compound	system	method	remark	result
gaseous TeCl(NH2)	name: amidochlorotellurium	r2SCAN-D4//ωB97X-D3(BJ)	not checked against measurements	VIE 8.40 eV; first adiabatic ionization energy 8.21 eV; VEA 0.20 eV; EA_adiab 1.60 eV; anion vertical detachment energy 2.83 eV
gaseous Al(iBu)Cl2	name: dichloro(isobutyl)aluminium	B2GP-PLYP-D3(BJ)//ωB97X-D3(BJ)	-	VIE 10.19 eV; first adiabatic ionization energy 9.26 eV
gaseous RuF2(NH2)	name: amidodifluororuthenium	CCSD(T)//ωB97X-D3(BJ)	not checked against measurements; a ground state's spin is unsure; spin-contaminated	VIE 9.04 eV; first adiabatic ionization energy 8.81 eV; VEA 1.43 eV
gaseous ZrMe(OMe)	name: methoxo(methyl)zirconium	CCSD(T)//ωB97X-D3(BJ)	not checked against measurements; a ground state's spin is unsure	VIE 6.20 eV; first adiabatic ionization energy 5.84 eV; VEA 0.72 eV; EA_adiab 0.82 eV
gaseous AlH3(NH3)	name: amminetrihydridoaluminium	PBE0-D3(BJ)//ωB97X-D3(BJ)	not checked against measurements	VIE 9.79 eV; first adiabatic ionization energy 8.73 eV
gaseous TiMe4	name: tetramethyltitanium	CCSD(T)//ωB97X-D3(BJ)	not checked against measurements	VIE 9.53 eV; adiabatic ionization energy (rearranged cation) 7.29 eV; VEA 0.17 eV; EA_adiab 0.72 eV; anion vertical detachment energy 1.04 eV
gaseous Y(SH)	name: (sulfanyl)yttrium	CCSD(T)//ωB97X-D3(BJ)	not checked against measurements	VIE 6.50 eV; first adiabatic ionization energy 6.49 eV; VEA 0.47 eV; EA_adiab 0.55 eV; anion vertical detachment energy 0.57 eV
gaseous Se(OH)(OEt)	name: ethoxo(hydroxo)selenium	CCSD(T)//ωB97X-D3(BJ)	not checked against measurements	VIE 8.83 eV; first adiabatic ionization energy 8.39 eV; EA_adiab 0.69 eV; anion vertical detachment energy 2.66 eV
gaseous HfCl3(OSiMe3)	name: trichloro(trimethylsiloxo)hafnium	r2SCAN-D4//ωB97X-D3(BJ)	not checked against measurements	VIE 9.87 eV; first adiabatic ionization energy 9.32 eV; EA_adiab 0.69 eV; anion vertical detachment energy 2.20 eV
gaseous TaO(OMe)2	name: dimethoxooxotantalum	r2SCAN-D4//ωB97X-D3(BJ)	not checked against measurements	VIE 7.75 eV; first adiabatic ionization energy 7.18 eV; VEA 0.73 eV; EA_adiab 0.85 eV; anion vertical detachment energy 0.95 eV
gaseous InH(NMe3)	name: hydrido(trimethylamine)indium	r2SCAN-D4//ωB97X-D3(BJ)	not checked against measurements	VIE 6.77 eV; first adiabatic ionization energy 6.56 eV
gaseous Ir(Me-amd)(C2H4)	name: (N,N'-dimethylacetamidinato)(ethylene)iridium	PBE0-D3(BJ)//ωB97X-D3(BJ)	not checked against measurements	VIE 6.32 eV; first adiabatic ionization energy 6.12 eV; EA_adiab 0.89 eV; anion vertical detachment energy 1.47 eV
gaseous Pd(CO)2	name: dicarbonylpalladium	ωB97M-V//ωB97X-D3(BJ)	not checked against measurements	VIE 8.41 eV; first adiabatic ionization energy 8.20 eV; VEA 0.21 eV; EA_adiab 0.35 eV; anion vertical detachment energy 0.52 eV
gaseous SnH3	name: tin trihydride	B2GP-PLYP-D3(BJ)//ωB97X-D3(BJ)	not checked against measurements	VIE 8.36 eV; first adiabatic ionization energy 7.56 eV; VEA 1.26 eV; EA_adiab 1.82 eV; anion vertical detachment energy 2.28 eV
gaseous Si(NMe2)(OMe)2	name: (dimethylamido)dimethoxosilicon	PBE0-D3(BJ)//ωB97X-D3(BJ)	not checked against measurements	VIE 7.16 eV; first adiabatic ionization energy 5.71 eV; VEA 0.29 eV; EA_adiab 1.16 eV; anion vertical detachment energy 1.97 eV
gaseous Ga(acac)2	name: bis(acetylacetonato)gallium	ωB97M-V//ωB97X-D3(BJ)	not checked against measurements	VIE 4.86 eV; first adiabatic ionization energy 4.48 eV; VEA 0.61 eV; AEA (anion rearranges) 1.96 eV; anion vertical detachment energy (after anion rearrangement) 3.78 eV
gaseous Sn(acac)	name: (acetylacetonato)tin	B2GP-PLYP-D3(BJ)//ωB97X-D3(BJ)	not checked against measurements	VIE 5.74 eV; first adiabatic ionization energy 5.56 eV; VEA -0.03 eV
gaseous Mo(CO)2(CNMe)	name: dicarbonyl(methyl isocyanide)molybdenum	PBE0-D3(BJ)//ωB97X-D3(BJ)	-	VIE 7.07 eV
gaseous As(SiH3)3	name: tris(silyl)arsine	PBE0-D3(BJ)//ωB97X-D3(BJ)	not checked against measurements	VIE 9.22 eV; first adiabatic ionization energy 8.07 eV; EA_adiab 0.13 eV; anion vertical detachment energy 1.57 eV
gaseous SbOF3	name: trifluorooxoantimony	PBE0-D3(BJ)//ωB97X-D3(BJ)	not checked against measurements	VIE 12.06 eV; first adiabatic ionization energy 11.45 eV; VEA 1.86 eV; EA_adiab 2.95 eV; anion vertical detachment energy 4.42 eV
gaseous SnMeF3	name: trifluoro(methyl)tin	PBE0-D3(BJ)//ωB97X-D3(BJ)	not checked against measurements	VIE 12.36 eV; first adiabatic ionization energy 11.41 eV; VEA 0.36 eV; EA_adiab 1.35 eV; anion vertical detachment energy 3.04 eV
gaseous Zr(OEt)4	name: tetraethoxozirconium	B2GP-PLYP-D3(BJ)//ωB97X-D3(BJ)	not checked against measurements	VIE 9.36 eV; first adiabatic ionization energy 8.79 eV
gaseous Si(NMe2)(OH)	name: (dimethylamido)(hydroxo)silicon	ωB97M-V//ωB97X-D3(BJ)	not checked against measurements	VIE 8.80 eV; first adiabatic ionization energy 8.31 eV
gaseous B2H6	name: diborane	CCSD(T)//ωB97X-D3(BJ)	-	VIE 12.24 eV; first adiabatic ionization energy 11.27 eV